DFT results

| Formula | Case | Functional | Remark | NQCC C_Q for ¹⁷O [MHz] | Asymmetry ηQ of the quadrupole coupling tensor |
|---|---|---|---|---|---|
| amorphous phase of In-Ga-Zn-O with 3:2:1 cation stoichiometry | O atom (bonded to 2 In and 1 Ga; 2.65 Å from the defect) at interstitial H (charge +1; as a hydroxyl; nearest metals In at 2.4 Å, In at 2.6 Å, Ga at 2.6 Å, Ga at 2.6 Å and Zn at 2.7 Å) | r²SCAN | such values missed their lab check; a learned potential made the glass | 5.42 | 0.18 |